formula  space group  method  result
Co2Ir  Cmcm  r2SCAN  ρλ along the worst axis 14.2 ×10⁻¹⁶ Ω m²; transport spin polarisation 13 %
Y₂GaAlGe  #59  r2SCAN  ρλ along the worst axis 34.5 ×10⁻¹⁶ Ω m²